{"compound": "Hf2NbAl", "space_group": "Cmcm", "method": "r2SCAN", "modulus of elasticity in shear [GPa]": 52, "elastic modulus (E) [GPa]": 137}
{"compound": "Fe2Ni3", "space_group": "I4/mmm", "method": "r2SCAN", "modulus of elasticity in shear [GPa]": 88, "elastic modulus (E) [GPa]": 231}
{"compound": "Cr7Re6", "space_group": "R-3m", "method": "PBEsol", "modulus of elasticity in shear [GPa]": 136, "elastic modulus (E) [GPa]": 359}
{"compound": "TlAsO2", "space_group": "Cc", "method": "r2SCAN", "modulus of elasticity in shear [GPa]": 7, "elastic modulus (E) [GPa]": 17}
{"compound": "LiAl2Te3I", "space_group": "Pma2", "method": "r²SCAN+rVV10", "modulus of elasticity in shear [GPa]": 14, "elastic modulus (E) [GPa]": 36}
{"compound": "PtSe", "space_group": "P42/mmc", "method": "r2SCAN", "modulus of elasticity in shear [GPa]": 25, "elastic modulus (E) [GPa]": 71}
{"compound": "Sr6ZrO8", "space_group": "Fm-3m", "method": "r²SCAN+rVV10", "modulus of elasticity in shear [GPa]": 60, "elastic modulus (E) [GPa]": 149}
{"compound": "Cr2F5", "space_group": "C2/c", "method": "r²SCAN+U", "modulus of elasticity in shear [GPa]": 33, "elastic modulus (E) [GPa]": 81}